Calculated properties

DFT-r2SCAN predicts that Sn3AgZr5 (#193) has an E_f of -0.55 eV atom⁻¹.